Calculated properties

monoclinic Au-Ag-Pd-Zn compound Au2AgPd2Zn2 (C2/m) was studied in PBEsol, where its Debye temperature from elastic constants equals 218.1 K. Heusler FeCo2Ge was studied in LDA, where its Debye temperature from elastic constants equals 317.0 K. Within r2SCAN, orthorhombic Cs-Mg-Pb compound Cs2MgPb (Cmcm) is found to have a Debye temperature from elastic constants of 96.79 K. Within PET-MAD-S 1.6 (machine-learned potential), GaBPAs (Pmm2) is found to have a Debye temperature from elastic constants of 519.2 K. Pt5Ni7 (C222) was studied in MACE-MPA-0 (machine-learned potential), where its Debye temperature from elastic constants equals 335.5 K. B4PAsSb2 (Amm2) was studied in MACE-MPA-0 (machine-learned potential), where its Debye temperature from elastic constants equals 420.6 K. Within r2SCAN, tetragonal Nb-Pd-Al compound NbPd2Al (P4/mmm) is found to have a Debye temperature from elastic constants of 393.1 K. 1T-PdSe2 (P-3m1) was studied in optPBE-vdW, where its Debye temperature from elastic constants equals 200.1 K. Within PET-OMat-S (machine-learned potential), SnGe11 (C222) is found to have a Debye temperature from elastic constants of 305.7 K. Within PET-OMat-S (machine-learned potential), monoclinic Nd-Mn-Ir compound Nd2MnIr2 (C2/m) (remark: doubtful) is found to have a Debye temperature from elastic constants of 190.0 K. orthorhombic scandium silicide (ScSi2) (Cmcm) was studied in HSE06, where its Debye temperature from elastic constants equals 621.2 K. Within HSE06, Sr2AsI (R-3m) is found to have a Debye temperature from elastic constants of 199.3 K. orthorhombic Ti-Cd-Au compound Ti4CdAu (Pmmn) was studied in r2SCAN (remark: doubtful: it relaxed to a cell whose proportions differ from the given one's by over 8%), where its Debye temperature from elastic constants equals 284.7 K. Within PBEsol, SrAuAs (P-6m2) is found to have a Debye temperature from elastic constants of 225.6 K. cubic neptunium selenide (NpSe) (Pm-3m) was studied in PBEsol, where its Debye temperature from elastic constants equals 240.3 K. orthorhombic Ni4Zr2HfGe2Si2 (Immm) was studied in PBEsol, where its Debye temperature from elastic constants equals 487.4 K.